[MACE-MPA-0 (machine-learned potential)] GeScInSe4 [#119], -3% strain applied along the [001] axis: energy difference ΔE with respect to the unstrained lattice = 7.004 meV/atom, uniaxial stress (tension positive) = -3.207 GPa
[PET-OMat-S (machine-learned potential)] Bi2S3, sheet, +1% biaxial strain in its plane (remark: without LO-TO splitting): highest phonon wavenumber at q = 0 (without LO–TO splitting) = 287 1/cm
[DFT-HSE06] Sn2Sb2Se5 [#8], -1% strain applied along the [100] axis: calculated band-gap energy = 0.00 eV
[DFT-PBEsol] Sn4S5Se3, sheet: unit cell dimension a = 3.703 Å, b-axis length = 12.79 Å, average nearest-neighbor distance = 2.600 Å, vertical distance between the top and bottom atoms = 3.379 Å, shortest center-to-vertex distance in the Sn coordination polyhedron = 2.561 Å, longest Sn–neighbour distance in the first coordination sphere = 2.699 Å